Computed values

crystal	space group	case	theory	remark	spin density integrated over the atom's Voronoi cell [electrons]
beta-Si3N4	P63/m	Hf on Si's site next to P on Si's site, charge 0, spin 1/2, about C1 symmetry, nucleus: Si with 4 N at 1.73 to 1.74 Å, 4.61 Å from the atom with the most spin	r²SCAN on HSE06 geometries	this charge is never the stable one	0.022
wurtzite GaN	P63mc	Cd on Ga's site next to P on N's site, charge 0, spin 1/2, about Cs symmetry, nucleus: Cd with 3 N at 2.12 to 2.13 Å and 1 P at 2.42 Å, part of the defect, 2.42 Å from the atom with the most spin	DD-PBE0 on HSE06 geometries	-	0.094